rev-vdW-DF2 gives HN(CH3)2 adsorbed on Si-terminated C54-TiSi2(111) (remark: this method missed its lab check) a binding energy to the surface (negative if bound) of -0.97 eV and a formation energy referenced to gas-phase CH4, NH3 and H2 of 0.92 eV.

r2SCAN meta-GGA predicts that the recoil ejection of SiCl3 from the surface of initially clean asymmetric-dimer Si(100)-p(2×2) with Cl added to a coverage of 8.5 × 10¹⁴ atoms/cm² (kick along the outward normal to the group SiCl3 as a whole, which has 1 Si-Si bond to the surface and whose Si lies 1.35 Å below the highest atom, 1.18 nm² cell at 0 K) (remark: Bader's method divides the host's own bonds unreliably) has a q_Bader of the kicked Si (before the kick) of 2.02 e and an average net atomic charge (Bader) per Si atom bonded to it before the recoil is applied of 0.14 e.

r2SCAN meta-GGA gives tetragonal (P42/nmc) Hf0.5Zr0.5O2 with Sc on 6.25% of the cation sites and compensating vacancies on 1.56% of the O sites (clamped to the polar phase's (111) plane at +3% biaxial strain, in its own lowest orientation, one quasi-random Hf15Zr15Sc2O63 cell) (remark: not checked against measurements; the tetragonal cell is distorted, and is tetragonal only on average) an average high-frequency dielectric constant ε∞ of 4.76.

HSE06 ΔSCF on r2SCAN geometries gives P-site Si in zinc-blende indium(III) phosphide (F-43m) (charge -1, atom: In with 1 Si at 2.53 Å and 3 P at 2.58 Å, 2.5 Å from the defect) (remark: such values missed their lab check, which had only other elements; one k-point can split like atoms by about 0.3 eV) an In 3d core-level binding energy shift from the defect-free crystal of -0.63 eV.